First-principles data

Compound & Symmetry & Case & Method & Result \\
\hline
PbGe3 & #156 & - & PBE+D3(BJ) & lowest optical phonon frequency at Γ (imaginary shown as negative) 30.41 1/cm \\
SnSe & #129 & - & LDA & lowest optical phonon frequency at Γ (imaginary shown as negative) 53.68 1/cm \\
NiO2 & - & sheet, +3% biaxial strain in its plane & PET-MAD-S 1.6 (machine-learned potential) & lowest optical phonon frequency at Γ (imaginary shown as negative) 509.2 1/cm \\
ordered Si0.5Ge0.5 & #160 & - & PBEsol & lowest optical phonon frequency at Γ (imaginary shown as negative) 81.98 1/cm \\
ordered AlSe0.75S0.25 & #156 & - & PET-OMAD-S+D3(BJ) (machine-learned potential) & lowest optical phonon frequency at Γ (imaginary shown as negative) 30.69 1/cm \\
ZrSe & #194 & - & PBEsol & lowest optical phonon frequency at Γ (imaginary shown as negative) 168.9 1/cm \\
KCo2Zn9 & P6/mmm & - & LDA & lowest optical phonon frequency at Γ (imaginary shown as negative) -45.39 1/cm \\
Cu2AuCl3 & #164 & - & PET-OMAD-S (machine-learned potential) & lowest optical phonon frequency at Γ (imaginary shown as negative) -63.50 1/cm \\
Li2MgTa2O7 & #139 & - & MACE-MPA-0+D3(BJ) (machine-learned potential) & lowest optical phonon frequency at Γ (imaginary shown as negative) -207.7 1/cm \\
InBAsP & #31 & - & PET-OMat-S (machine-learned potential) & lowest optical phonon frequency at Γ (imaginary shown as negative) 61.22 1/cm \\
MgSnN2 & #156 & - & RPBE & lowest optical phonon frequency at Γ (imaginary shown as negative) 125.5 1/cm \\
VIrSi & F-43m & - & PBEsol & lowest optical phonon frequency at Γ (imaginary shown as negative) 255.4 1/cm \\
LiZr2NiIn & #65 & - & LDA & lowest optical phonon frequency at Γ (imaginary shown as negative) 87.25 1/cm \\
ordered Hg0.25Zn0.75Se & #156 & - & PBE & lowest optical phonon frequency at Γ (imaginary shown as negative) 23.99 1/cm \\
TiW & Cmmm & +2% biaxial strain in the (001) plane, other dimensions held & PBEsol & lowest optical phonon frequency at Γ (imaginary shown as negative) 146.1 1/cm \\
HfTaN2 & #187 & - & PBE & lowest optical phonon frequency at Γ (imaginary shown as negative) 113.9 1/cm \\
Ge2ScSbTe5 & R3m & - & rev-vdW-DF2 & lowest optical phonon frequency at Γ (imaginary shown as negative) 25.10 1/cm \\
ordered MgS0.5Se0.5 & #166 & (11-20)-plane biaxial strain: +2.4% & PBEsol+D3(BJ) & lowest optical phonon frequency at Γ (imaginary shown as negative) 128.1 1/cm \\
Mg3GaAs & Pm-3m & - & PET-MAD-S 1.6 (machine-learned potential) & lowest optical phonon frequency at Γ (imaginary shown as negative) -119.1 1/cm \\
Cd3Te3O10 & #4 & - & MACE-MPA-0+D3(BJ) (machine-learned potential) & lowest optical phonon frequency at Γ (imaginary shown as negative) 43.07 1/cm \\
SrMg2As2 & #164 & - & PBE & lowest optical phonon frequency at Γ (imaginary shown as negative) 103.3 1/cm; average electronic part of the relative permittivity 8.853 \\
Tl2Na2PBr & #99 & - & PBE & lowest optical phonon frequency at Γ (imaginary shown as negative) -58.16 1/cm \\
Nb2VRe & P2/m & +1% uniaxial strain along [010] & PBEsol & lowest optical phonon frequency at Γ (imaginary shown as negative) 154.4 1/cm \\
ordered Mg0.5Cd0.5S & #166 & (0001)-plane biaxial strain: +0.75% & PBE & lowest optical phonon frequency at Γ (imaginary shown as negative) 104.5 1/cm; average electronic part of the relative permittivity 6.903; polarization-averaged long-wavelength refractive index 2.627 \\